DFT results

melt-quenched amorphous InGaZnO4 (quench rate 3 K/ps), Ga atom (bonded to 5 O; to 4 O without the defect; 2.78 Å from the defect) at interstitial H (charge -1; as H on metal; nearest metals In at 1.8 Å, Ga at 2.1 Å, Ga at 2.6 Å, Ga at 2.8 Å and Ga at 2.8 Å) by LAK on r2SCAN geometries (remark: such values missed their lab check; a learned potential made the glass; usually not the lowest form at this charge; includes a lasting rearrangement of the glass) → ⁷¹Ga C_Q -9.7 MHz